r2SCAN gives Ag5Cl5F2 (C2/m) a minimum silver–fluorine bond distance d_min of 2.30 Å and a minimum silver–chlorine bond distance d_min of 2.50 Å. r2SCAN+rVV10 gives KLiInCl5 (C2/c) a minimum lithium–chlorine bond distance d_min of 2.32 Å, a minimum indium–chlorine bond distance d_min of 2.51 Å and a minimum potassium–chlorine bond distance d_min of 3.05 Å. r2SCAN predicts that CaPt2Zn3 (Cmcm) has a minimum platinum–zinc bond distance d_min of 2.53 Å, a smallest zinc–zinc separation d_min of 2.57 Å and a minimum calcium–zinc bond distance d_min of 3.11 Å. r2SCAN gives Zr4PN2 (Cmcm) a minimum zirconium–nitrogen bond distance d_min of 2.22 Å and a minimum zirconium–phosphorus bond distance d_min of 2.59 Å. r2SCAN+U predicts that AlW2MoO8 (P2/c) has a minimum aluminum–oxygen bond distance d_min of 1.86 Å, a minimum tungsten–oxygen bond distance d_min of 1.86 Å and a minimum molybdenum–oxygen bond distance d_min of 2.08 Å. r2SCAN+rVV10 gives C8H8S4 (P21/c) a minimum carbon–hydrogen bond distance d_min of 1.09 Å, a smallest carbon–carbon separation d_min of 1.37 Å and a minimum carbon–sulfur bond distance d_min of 1.66 Å. r2SCAN gives InGa3Sn2 (Cmmm) a minimum gallium–tin bond distance d_min of 3.10 Å and a minimum indium–gallium bond distance d_min of 3.10 Å. r2SCAN predicts that π-ErBO3 has a minimum boron–oxygen bond distance d_min of 1.44 Å and a minimum erbium–oxygen bond distance d_min of 2.21 Å. r2SCAN gives CaMgSn (P4/nmm) a minimum magnesium–tin bond distance d_min of 2.96 Å and a minimum calcium–tin bond distance d_min of 3.25 Å. r2SCAN+rVV10 gives Sr2YSe3 (P-3m1) a minimum yttrium–selenium bond distance d_min of 2.93 Å and a minimum strontium–selenium bond distance d_min of 3.06 Å. r2SCAN gives Ni4Cu2Si7 (C2/m) a minimum nickel–silicon bond distance d_min of 2.25 Å and a minimum copper–silicon bond distance d_min of 2.38 Å. r2SCAN+rVV10 gives NaAgOsBr6 (P-31c) a minimum osmium–bromine bond distance d_min of 2.50 Å, a minimum sodium–bromine bond distance d_min of 2.84 Å and a minimum silver–bromine bond distance d_min of 2.85 Å. r2SCAN+rVV10 gives Na3GdI3Br3 (R3) a minimum gadolinium–bromine bond distance d_min of 2.84 Å, a minimum sodium–bromine bond distance d_min of 2.98 Å and a minimum gadolinium–iodine bond distance d_min of 3.06 Å. r2SCAN predicts that Fe2RhPt6 (C2/m) has a minimum iron–platinum bond distance d_min of 2.69 Å, a smallest platinum–platinum separation d_min of 2.70 Å and a minimum rhodium–platinum bond distance d_min of 2.70 Å. r2SCAN gives BaNi5Sb3 (Cmcm) a smallest nickel–nickel separation d_min of 2.49 Å, a minimum nickel–antimony bond distance d_min of 2.51 Å and a minimum barium–antimony bond distance d_min of 3.45 Å. r2SCAN+U predicts that MgCrPuO6 (P-31c) has a minimum chromium–oxygen bond distance d_min of 1.94 Å, a minimum magnesium–oxygen bond distance d_min of 2.05 Å and a minimum plutonium–oxygen bond distance d_min of 2.05 Å. r2SCAN predicts that half-Heusler HfPdSn (F-43m) has a minimum hafnium–palladium bond distance d_min of 2.74 Å and a minimum palladium–tin bond distance d_min of 2.74 Å. r2SCAN gives Ac3ZnGe (C2/m) a smallest zinc–zinc separation d_min of 2.76 Å, a minimum actinium–zinc bond distance d_min of 3.12 Å and a minimum actinium–germanium bond distance d_min of 3.28 Å. r2SCAN gives CaRhCuSi2 (I-4m2) a minimum copper–silicon bond distance d_min of 2.39 Å, a minimum rhodium–silicon bond distance d_min of 2.39 Å and a minimum calcium–silicon bond distance d_min of 3.12 Å. r2SCAN gives YRu3Si2 (P6/mmm) a minimum ruthenium–silicon bond distance d_min of 2.42 Å and a minimum yttrium–silicon bond distance d_min of 3.19 Å. r2SCAN+rVV10 gives Tl2Pb3US6 (C2/m) a minimum uranium–sulfur bond distance d_min of 2.70 Å, a minimum lead–sulfur bond distance d_min of 2.81 Å and a minimum thallium–sulfur bond distance d_min of 3.10 Å. r2SCAN gives SrMgGa (P4/nmm) a minimum magnesium–gallium bond distance d_min of 2.85 Å and a minimum strontium–gallium bond distance d_min of 3.42 Å. r2SCAN gives Nb3Fe8Sn (P3m1) a smallest iron–iron separation d_min of 2.42 Å, a minimum niobium–iron bond distance d_min of 2.79 Å and a minimum iron–tin bond distance d_min of 2.88 Å. r2SCAN gives Sr2AgAl4Si3 (P-4m2) a minimum aluminum–silicon bond distance d_min of 2.56 Å, a minimum silver–aluminum bond distance d_min of 2.60 Å and a minimum strontium–silver bond distance d_min of 3.38 Å.